First-principles data

formula; case; functional; remark; result
transfer of one iodine atom from AlI3* to the surface, leaving AlI2*, on CoAl(110) (Al/Co-terminated, 3.3 preadsorbed PF3/nm²); in-plane cell area 0.91 nm²; rev-vdW-DF2; the layer rearranges into a higher form than its reference, and a lower one may exist; "aluminum-iodine distance in the activated complex (bond being broken) 3.74 Å; TS imaginary mode frequency with a frozen slab (absolute value) 33 cm^-1; q_Bader(ads) at the TS 0.28 e; zero-point energy contribution to the forward activation barrier -0.01 eV"
OH-terminated α-cristobalite SiO2(101) with 4.9 OH nm⁻² as single silanols; "reaction O-Ge(OMe)3* + H2O → O-Ge(OH)(OMe)2* + MeOH (co-reactant's ligand exchange; following O-H* + Ge(OMe)4 → O-Ge(OMe)3* + MeOH; the grafted Ge is bonded to one O of the surface), in-plane supercell area of 1.63 nm²"; r2SCAN+rVV10; -; difference in surface-normal dipole per cell, reacted surface without any gaseous product minus the step's starting surface (positive towards the vacuum) -0.04 e Å